First-principles data

LDA gives Hg substituting for Al (site 4 of 6) in IrPtNi4Al6 (space group P1) (1 in 18) (remark: doubtful: it includes the strain energy of another functional's geometry) a substitution energy E_sub of 1.7 eV.
r²SCAN+D3(BJ)-ATM gives the point defect S_As (site 4 of 4) in Ga5Al2As4Sb3 (space group Cm, #8) (1 in 12) (remark: doubtful) a substitution energy E_sub of 0.1 eV.
HSE06 gives the point defect S_Se (site 2 of 2) in Sc4BiAsSe2 (space group P2/m, #10) (1 in 8) a substitution energy E_sub of -0.6 eV.
r2SCAN gives Na substituting for Li (4-fold site) in K2Li3I5 (space group C2/m) (1 in 9) a substitution energy E_sub of 0.1 eV.